Simulation summary

Q: What does DFT (LDA) give for NbMo4Si in Amm2 (+2% uniaxial strain along [001])?
A: The calculated VBM–CBM gap is 0.00 eV.

Q: What does HSE06+D3(BJ) give for Hf3TeSe5 in P31m?
A: The calculated VBM–CBM gap is 0.62 eV.

Task: estimate the rev-vdW-DF2 result for HfPt3S6Se2 in P3m1.
Answer: calculated VBM–CBM gap 0.31 eV

Q: What does HSE12s give for MoRu2IrAl2 in I4mm?
A: The calculated VBM–CBM gap is 0.00 eV.